Simulation summary

Within PET-MAD-S 1.6 (machine-learned potential), In2Al3P5 (I-4m2) (at 2 GPa) is found to have an atomic volume of 21.9 Å^3/atom.
Within PBEsol, Mo3Ta5 (Pmm2) is found to have a density of states N(E) averaged over approximately EF ± 0.2 eV of 0.805 states/eV per atom, a modulus of rigidity (Hill average) of 86.84 GPa, a Young's modulus E in the Hill approximation of 231.8 GPa, a Poisson's ratio (Hill) of 0.334, a polycrystalline P-wave velocity of 4.845 km s⁻¹ and a transverse elastic wave velocity in the polycrystal of 2.417 km s⁻¹.
GaRh2CaSi (I4mm) was studied in r²SCAN, where its lattice parameter a equals 4.150 Å, its c lattice constant equals 10.08 Å, its D_calc equals 6.573 g/cm3, its ⟨dNN⟩ equals 2.538 Å, its minimum first-shell distance around Rh equals 2.342 Å and its distance from Rh to its farthest first-shell neighbor equals 2.474 Å.
Within HSE03+SOC, Ir2RuW (Amm2) is found to have an atomic volume of 14.1 Å^3/atom.
Within HSE06, Al4RhCaSi2 (P4/mmm) (remark: without LO-TO splitting) is found to have a top zone-centre optical mode of 458 cm^-1.
Within r²SCAN, GaNiBa (P-6m2) is found to have a computed E_gap of 0.00 eV.
NaAgLiRhH6 (F-43m) was studied in vdW-DF3-opt1 (remark: doubtful: the cell and its end members may not have kept one structure), where its mixing enthalpy with respect to Fm-3m Na2LiRhH6 and Fm-3m Ag2LiRhH6 equals -7.942 meV atom⁻¹.
Within HSE06+D3(BJ), SiSTe (R-3m) (under biaxial strain of -0.75% in the (0001) plane) is found to have a computed E_gap of 0.00 eV.
Within LDA, Ni5PTe2 (I4/mmm) (remark: doubtful: it relaxed to a cell whose proportions differ from the given one's by over 8%) is found to have an atomic volume of 14.8 Å^3/atom.
Within HSE06, Mg6SeS5 (P-62m) is found to have a lattice parameter a of 6.365 Å, a c lattice constant of 6.184 Å, a D_calc of 2.947 g/cm3 and a ⟨dNN⟩ of 2.587 Å.
Within HSE06+D3(BJ), Ga2In2SSe3 (Pm) is found to have a computed E_gap of 1.42 eV.
L12 InPt3 was studied in SevenNet-l3i5 (machine-learned potential), where its E_form equals -0.38 eV atom⁻¹.
CoIrLaO6 (P312) was studied in MACE-MPA-0 (machine-learned potential), where its lowest zone-centre optic mode frequency (negative when imaginary) equals 83.58 cm^-1.
Within PBEsol, AlGaS3 (Cc) is found to have an E_form of -0.87 eV atom⁻¹.
Within r²SCAN, NbYO4 (I41/amd) (+1.5% shear deformation between [100] and [001]) is found to have a low-frequency dielectric constant of 12.6.
Within HSE06, In2SnGeS4 (P2/m) is found to have a density of states N(E) averaged over approximately EF ± 0.2 eV of 0.336 states/eV per atom, a modulus of rigidity (Hill average) of 24.04 GPa, a Young's modulus E in the Hill approximation of 63.89 GPa, a Poisson's ratio (Hill) of 0.329, a polycrystalline P-wave velocity of 4.285 km s⁻¹ and a transverse elastic wave velocity in the polycrystal of 2.164 km s⁻¹.
Within r²SCAN, Al2Ga3N3As2 (R3m) is found to have a lattice parameter a of 3.468 Å, a c lattice constant of 43.66 Å, a D_calc of 4.983 g/cm3 and a ⟨dNN⟩ of 2.019 Å.
Within MACE-MPA-0 (machine-learned potential), Al2Ti5Mg (Cmmm) is found to have an E_form of -0.17 eV atom⁻¹.
Pd4Cu3 (R3) was studied in EAM (force field), where its c44 equals 35.57 GPa, its Poisson's ratio (Hill) equals 0.381, its polycrystalline P-wave velocity equals 4.500 km s⁻¹, its transverse elastic wave velocity in the polycrystal equals 1.972 km s⁻¹ and its Debye temperature ΘD from the average sound velocity equals 277.2 K.
Within PBEsol, ZnCaO2 (P3121) is found to have an atomic volume of 13.6 Å^3/atom.
In2Sc2YN5 (R-3m) (under biaxial strain of -0.75% in the (0001) plane) was studied in PET-OMAD-S+D3(BJ) (machine-learned potential), where its lattice thermal conductivity (κxx + κyy + κzz)/3 at 300 K equals 11.63 W m-1 K-1, its lattice contribution to the thermal conductivity normal to the c axis at 300 K equals 13.12 W m-1 K-1, its c-axis κ_lat at 300 K equals 8.662 W m-1 K-1 and its directionally averaged lattice thermal conductivity at 300 K without isotope scattering equals 11.64 W m-1 K-1.
CdHg3STe3 (R3m) was studied in PET-MAD-S 1.6 (machine-learned potential) (remark: without LO-TO splitting), where its top zone-centre optical mode equals 231 cm^-1.
InAgSTe (Cc) was studied in r²SCAN (remark: without LO-TO splitting), where its top zone-centre optical mode equals 295 cm^-1.
Within r²SCAN, SnCaSrO4 (Pmc21) is found to have a largest normal-mode wavenumber at the simulation cell's Brillouin-zone center of 610.7 cm^-1 and a mixing enthalpy with respect to Pbam Ca2SnO4 and Pbam Sr2SnO4 of 9.357 meV atom⁻¹.